First-principles data

At the LAK on r2SCAN geometries level, an O atom (bonded to 3 Ga; 3.62 Å from the defect) at interstitial H (charge -1; as a hydroxyl; nearest metals Ga at 2.4 Å, Ga at 2.5 Å, Ga at 2.7 Å, Ga at 3.3 Å and Ga at 3.3 Å) in amorphous Ga$_2$O$_3$ (remark: such values missed their lab check; a learned potential made the glass; metals trap two of the electrons; includes a lasting rearrangement of the glass) shows a ¹⁷O quadrupolar coupling constant C_Q of 6.30 MHz.
At the LAK on r2SCAN geometries level, an O atom (bonded to 4 Zn; 3.15 Å from the defect) at interstitial H (charge +1; as a hydroxyl; nearest metals Ga at 2.3 Å, Zn at 2.6 Å, Zn at 2.6 Å, Ga at 3.1 Å and Zn at 3.1 Å) in amorphous Ga-Zn-O with Ga:Zn = 2:1 (remark: such values missed their lab check; a learned potential made the glass; the sign means little, as η is near 1) shows a ¹⁷O quadrupolar coupling constant C_Q of 1.89 MHz.
According to LAK on r2SCAN geometries, an O atom (bonded to 2 Ga and 1 Zn; to 2 Ga and 2 Zn without the defect; 3.24 Å from the defect) at an O vacancy (charge 0; the missing O was bonded to 1 Ga and 3 Zn; nearest metals Zn at 1.7 Å, Zn at 1.7 Å, Zn at 1.9 Å, Ga at 2.1 Å and Ga at 3.3 Å) in amorphous phase of In-Ga-Zn-O with 1:3:6 cation stoichiometry (remark: such values missed their lab check; a learned potential made the glass) has a ¹⁷O quadrupolar coupling constant C_Q of 3.68 MHz.
At the r2SCAN meta-GGA level, an O atom (bonded to 1 In and 2 Ga; 4.00 Å from the defect) at an O vacancy (charge +2; the missing O was bonded to 4 Ga; nearest metals Ga at 2.2 Å, Ga at 2.3 Å, Ga at 3.1 Å, Ga at 3.1 Å and Ga at 3.1 Å) in amorphous In-Ga oxide (In:Ga = 1:5) (remark: such values missed their lab check; a learned potential made the glass; includes a lasting rearrangement of the glass) shows a ¹⁷O quadrupolar coupling constant C_Q of 6.45 MHz and a quadrupolar asymmetry of 0.34.
According to r2SCAN meta-GGA, an O atom (bonded to 1 Ga and 2 Zn; 3.43 Å from the defect) at interstitial H (charge -1; as H on metal; nearest metals Zn at 1.7 Å, Ga at 1.7 Å, Ga at 2.7 Å, Zn at 2.8 Å and Zn at 3.1 Å) in amorphous Ga-Zn-O with Ga:Zn = 1:2 (remark: such values missed their lab check; a learned potential made the glass; usually not the lowest form at this charge; the sign means little, as η is near 1) has a ¹⁷O quadrupolar coupling constant C_Q of 2.98 MHz and a quadrupolar asymmetry of 0.92.
At the LAK on r2SCAN geometries level, an O atom (bonded to 2 In and 1 Zn; 3.16 Å from the defect) at interstitial H (charge -1; as H on metal; nearest metals Ga at 1.6 Å, Zn at 1.9 Å, Zn at 3.1 Å, In at 3.2 Å and In at 3.3 Å) in amorphous phase of In-Ga-Zn-O with 2:1:3 cation stoichiometry (remark: such values missed their lab check; a learned potential made the glass; usually not the lowest form at this charge; includes a lasting rearrangement of the glass) shows a ¹⁷O quadrupolar coupling constant C_Q of 4.74 MHz.
At the r2SCAN meta-GGA level, an O atom (bonded to 4 In at 2.08 to 2.53 Å) in amorphous In-Zn-O with In:Zn = 5:1 (undefected host, quenched structure no. 6) (remark: such values missed their lab check; a learned potential made the glass) shows a ¹⁷O quadrupolar coupling constant C_Q of 3.20 MHz and a quadrupolar asymmetry of 0.10.
At the r2SCAN meta-GGA level, an O atom (bonded to 1 In and 2 Ga; 3.89 Å from the defect) at an O vacancy holding one H (charge -1; as H on metal; the missing O was bonded to 1 In, 1 Ga and 1 Zn; nearest metals Ga at 1.5 Å, In at 1.9 Å, Zn at 2.4 Å, Ga at 3.4 Å and Ga at 3.6 Å) in amorphous phase of In-Ga-Zn-O with 2:1:1 cation stoichiometry (remark: such values missed their lab check; a learned potential made the glass; it may ionize in a larger cell; metals trap two of the electrons, and in HSE06 such forms are almost never as stable as charge +1) shows a ¹⁷O quadrupolar coupling constant C_Q of 5.13 MHz and a quadrupolar asymmetry of 0.18.
According to HSE06 on r2SCAN geometries, an O atom (bonded to 3 Ga; 3.55 Å from the defect) at an O vacancy holding two H (charge 0; as two H on metals; the missing O was bonded to 3 Ga and 1 Zn; nearest metals Ga at 1.7 Å, Ga at 2.0 Å, Ga at 2.4 Å, Zn at 2.7 Å and Ga at 3.5 Å) in amorphous In-Ga-Zn oxide (In:Ga:Zn = 1:4:1) (remark: such values missed their lab check; a learned potential made the glass) has a ¹⁷O quadrupolar coupling constant C_Q of 5.89 MHz.
According to LAK on r2SCAN geometries, an O atom (bonded to 2 Ga and 1 Zn; 2.84 Å from the defect) at an O vacancy (charge +2; the missing O was bonded to 1 Ga and 2 Zn; nearest metals Ga at 2.3 Å, Zn at 2.4 Å, Zn at 2.9 Å, Ga at 2.9 Å and Ga at 3.1 Å) in amorphous Ga-Zn-O with Ga:Zn = 1:1 (remark: such values missed their lab check; a learned potential made the glass) has a ¹⁷O quadrupolar coupling constant C_Q of 4.39 MHz.
According to HSE06 on r2SCAN geometries, an O atom (bonded to 2 In and 1 Ga; 1.84 Å from the defect) at interstitial H (charge +1; as a hydroxyl; nearest metals Zn at 2.3 Å, In at 2.6 Å, In at 2.6 Å, In at 2.6 Å and In at 3.0 Å) in amorphous phase of In-Ga-Zn-O with 3:1:1 cation stoichiometry (remark: such values missed their lab check; a learned potential made the glass; the structure isn't a minimum in HSE06; includes a lasting rearrangement of the glass) has a ¹⁷O quadrupolar coupling constant C_Q of 3.94 MHz.
At the r2SCAN meta-GGA level, an O atom (neighbours In at 2.10 Å (which has 5 O), In at 2.15 Å (5 O), In at 2.16 Å (6 O); 2.56 Å from the defect) at interstitial H (charge -1; as H on metal; nearest metals In at 1.8 Å, Ga at 2.3 Å, Ga at 2.5 Å, In at 3.0 Å and In at 3.1 Å) in amorphous In-Ga-O with In:Ga = 1:2 (remark: such values missed their lab check; a learned potential made the glass; usually not the lowest form at this charge) shows a ¹⁷O quadrupolar coupling constant C_Q of 5.31 MHz and a quadrupolar asymmetry of 0.43.